Task: estimate the HSE06 hybrid DFT result for W16Ta2LiKSe6S30 (P-3m1, no. 164).
Answer: theoretical band gap 1.75 eV

Task: estimate the HSE06 hybrid DFT result for W18HgS35 (P3m1, no. 156).
Answer: theoretical band gap 0.38 eV

Task: estimate the HSE06 hybrid DFT result for lead metaborate (Pccn, no. 56).
Answer: theoretical band gap 4.71 eV

Q: What does B3LYP give for GaBi5Si6O21 (P1, no. 1)?
A: The theoretical band gap is 5.01 eV.

Task: estimate the HSE06 hybrid DFT result for ThCu2Cs2S4 (Pbam, no. 55).
Answer: theoretical band gap 2.59 eV

Q: What does r2SCAN0 give for lead molybdenum oxide (I41/amd, no. 141)?
A: The theoretical band gap is 5.05 eV.

Task: estimate the evGW0 result for PtGe2O6 (P42/mnm).
Answer: theoretical band gap 3.90 eV

Q: What does HSE06 hybrid DFT give for NiMgO2 (P4/m, no. 83)?
A: The theoretical band gap is 4.85 eV.